Task: estimate the HSE06 result for monoclinic Sc<sub>4</sub>Ga<sub>5</sub>Si<sub>3</sub> in Cm (remark: doubtful: the cell and its end members may not have kept one structure).
Answer: E<sub>mix</sub> (ref. ScSi<sub>2</sub> and ScGa<sub>2</sub>, both Cmcm) 44.90 meV/atom